DFT results

At the r2SCAN+SOC level, a neutral Au monovacancy (V_{Au}) in NbAuAl [#107] (27-atom cell) shows an average DOS within approximately ±0.4 eV of the Fermi level of 0.461 states/eV per atom. At the r2SCAN+SOC level, Hf4Zr3N8 [#12] shows an average DOS within approximately ±0.4 eV of the Fermi level of 0.196 states/eV per atom. At the EV93 level, a Cu atom occupying a Pd lattice site (Cu_{Pd}) (site 3 of 4) in Cr2MnPd9 [#123] (1 in 36) shows an average DOS within approximately ±0.4 eV of the Fermi level of 1.206 states/eV per atom, a DOS spin polarization near EF of 38.65 % and a largest local magnetic moment (spin contribution) of 3.997 Bohr magnetons. According to HSE, Zr4Zn2In5 [P2/m] has an average DOS within approximately ±0.4 eV of the Fermi level of 0.302 states/eV per atom, a polycrystalline shear modulus in the Voigt-Reuss-Hill approximation of 60.46 GPa, a Young's modulus (Voigt–Reuss–Hill average) of 150.2 GPa, a Poisson's ratio from the Hill-averaged bulk and shear moduli of 0.242, a polycrystalline longitudinal sound velocity of 4.792 km/s and a polycrystalline shear wave velocity of 2.796 km/s. According to HSE, a B atom occupying a C lattice site (B_{C}) in discandium carbide [#164] (1 in 9) has an average DOS within approximately ±0.4 eV of the Fermi level of 0.536 states/eV per atom. According to HSE12s, a neutral S vacancy (3-fold site) in a sheet of TiSnSSe3 (36-atom cell) (remark: doubtful) has an average DOS within approximately ±0.4 eV of the Fermi level of 0.118 states/eV per atom. According to r²SCAN, dicesium uranium hexabromide [#225] (remark: doubtful) has an average DOS within approximately ±0.4 eV of the Fermi level of 0.602 states/eV per atom and a DOS spin polarization near EF of 100 %. At the HSE12 level, Fe3Co2Pt3Ni4 [#6] shows an average DOS within approximately ±0.4 eV of the Fermi level of 0.224 states/eV per atom, a DOS spin polarization near EF of -24.20 % and a largest local magnetic moment (spin contribution) of 3.593 Bohr magnetons. At the AM05 level, AlPt13Pd2 [#123] (far pair) shows an average DOS within approximately ±0.4 eV of the Fermi level of 1.287 states/eV per atom. According to r2SCAN+SOC, a neutral Sr vacancy in Sr2MgIr3Sb4 [P-4m2] (30-atom cell) has an average DOS within approximately ±0.4 eV of the Fermi level of 0.540 states/eV per atom. At the GGA-PBEsol level, TaZn2Ga4 [#139] shows an average DOS within approximately ±0.4 eV of the Fermi level of 0.359 states/eV per atom. According to GGA-PBEsol, CoAgAl2 [#225] has an average DOS within approximately ±0.4 eV of the Fermi level of 0.571 states/eV per atom. At the GGA-PBEsol level, SrPdSn [P-62m] shows an average DOS within approximately ±0.4 eV of the Fermi level of 0.487 states/eV per atom. According to GGA-PBEsol, neutral Te on the Se site (Te_{Se}) in Y8SiTe3Se3 [#166] (30-atom cell) has an average DOS within approximately ±0.4 eV of the Fermi level of 0.464 states/eV per atom. According to GGA-PBEsol, Zn substituting for In (4-fold site) in In2Ga2N3As [R3m] (1 in 8) has an average DOS within approximately ±0.4 eV of the Fermi level of 0.070 states/eV per atom. At the vdW-DF2 level, a neutral Zn vacancy (12-fold site) in NiAg2Zn5 [I4/mmm] (32-atom cell) shows an average DOS within approximately ±0.4 eV of the Fermi level of 0.272 states/eV per atom.